DFT results

Crystal, System, Theory, Density of states within about 0.2 eV of the Fermi level [states/eV per atom]
rock-salt scandium monoselenide(001) surface, slab thickness = 10.8 Å, DFT (PBEsol), 0.640